Simulation summary

compound & symmetry & system & theory & remark & substitutional energy [eV] \\
\hline
WMo3P6As2 & Cm & Si substituting for P (site 2 of 6), 1 in 18 & SOGGA & doubtful: it includes the strain energy of another functional's geometry & 0.54 \\
AsTeY & Pnma, No. 62 & Bi(Te), sublattice concentration 1/8 & r²SCAN & doubtful: the cells may differ in a second way, such as a distortion that only some of them made, so their differences needn't come from the stated change & 1.89 \\
RuTe2Zr6 & P31m, No. 157 & Cl(Te), sublattice concentration 1/6 & r²SCAN & - & 1.40 \\
Al6Cu2Ru & P-3m1, No. 164 & Li(Cu), sublattice concentration 1/8 & r²SCAN & - & 1.25 \\
LaPt2Ga & Pnma & Pd substituting for Pt (5-fold site), 1 in 16 & r²SCAN & - & 0.44 \\
Mg2Ga & P63/mmc & Ca substituting for Mg, 1 in 36 & r²SCAN & - & -1.08 \\
Hf6In2Ru & P-62m, No. 189 & Ga(In), sublattice concentration 1/6 & BEEF-vdW & - & -0.69 \\
Bi4MgO8 & P-1, No. 2 & N(O) (next to 3 Bi), sublattice concentration 1/16 & SevenNet-l3i5 (machine-learned potential) & - & 4.15 \\
CuAl2-type AgIn2 & - & Be(In), sublattice concentration 1/16 & HSE & - & 1.47 \\
AgInLaMg & F-43m, No. 216 & Pb(In), sublattice concentration 1/8 & r2SCAN+SOC & doubtful: it includes the strain energy of another functional's geometry & -0.03 \\
CrMoNb6 & I4/mmm, No. 139 & Cu(Cr), sublattice concentration 1/4 & HSE & - & -0.84 \\
Te & Pm-3m, No. 221 & Sb(Te), sublattice concentration 1/64 & GGA-PBEsol & doubtful & -0.11 \\
NbW2MoS8 & Pmm2 & Bi substituting for W (site 2 of 2), 1 in 4 & r2SCAN-L & doubtful: it includes the strain energy of another functional's geometry & 5.40 \\
BaO6Ru2Sr & I-42m, No. 121 & Nb(Ru), sublattice concentration 1/6 & optB88-vdW & doubtful: it includes the strain energy of another functional's geometry & -6.74 \\
FeLa2O6Pd & R-3, No. 148 & Pt(Pd), sublattice concentration 1/4 & r2SCAN+rVV10 & not the ground state; doubtful: it includes the strain energy of another functional's geometry & -0.11 \\
Br2CsTl & R-3m, No. 166 & Cl(Br), sublattice concentration 1/14 & SevenNet-l3i5 (machine-learned potential) & - & -0.21 \\
Ge2LaMgPt & I-4m2, No. 119 & Co(Pt), sublattice concentration 1/5 & PET-OMat-S (machine-learned potential) & - & 1.51 \\
BiCaPd6 & P4/mmm, No. 123 & Ti(Ca), sublattice concentration 1/4 & DFT-LDA & doubtful: it includes the strain energy of another functional's geometry & -0.68 \\
Hf5S8 & R-3m & N substituting for S (3-fold site), 1 in 16 & MACE-MPA-0 (machine-learned potential) & - & 0.15 \\
V4N3 & I4/mmm & Fe substituting for V (5-fold site), 1 in 20 & GGA-PBEsol & - & 2.30 \\
CuCNS & P63mc & Fe substituting for Cu, 1 in 8 & HSE & doubtful: it includes the strain energy of another functional's geometry & 0.38 \\
GeSi & Pnnm, No. 58 & As(Ge), sublattice concentration 1/16 & PET-OMAD-S (machine-learned potential) & - & 0.39 \\
Al2Cu2NiPtTi2 & P-4m2, No. 115 & Mn(Ti), sublattice concentration 1/8 & GGA-PBEsol & - & 1.43 \\
K5PdO2I & P4/mmm & Ba substituting for K (14-fold site), 1 in 20 & MS1 & doubtful: it includes the strain energy of another functional's geometry & -0.55 \\
CN2Nb2V & Pm, No. 6 & P(C) (site 1 of 2), sublattice concentration 1/4 & GGA-PBEsol & - & 0.40 \\
α-O3SiSr & - & Na(Sr) (site 2 of 2), sublattice concentration 1/6 & optB88-vdW & doubtful: it includes the strain energy of another functional's geometry & 5.57 \\
La4O12Ti3 & R-3, No. 148 & Y(La) (6-fold site), sublattice concentration 1/12 & DFT-LDA & doubtful: it includes the strain energy of another functional's geometry & -0.01 \\
B2 AlRu & - & Y(Ru), sublattice concentration 1/16 & HSE & - & 1.17 \\
GeRu2Si & Fm-3m, No. 225 & Fe(Ru), sublattice concentration 1/16 & TM & doubtful: it includes the strain energy of another functional's geometry & 0.70 \\
H5MgRb3 & I4/mcm, No. 140 & Zn(Mg), sublattice concentration 1/4 & MACE-MPA-0 (machine-learned potential) & - & -0.14 \\
O5Ta2 & Cmmm, No. 65 & In(Ta), sublattice concentration 1/12 & WC & doubtful: it includes the strain energy of another functional's geometry & 8.58 \\
thortveitite (Sc2Si2O7) & C2/m & Ti substituting for Si, 1 in 8 & mBEEF & doubtful: it includes the strain energy of another functional's geometry & -0.36 \\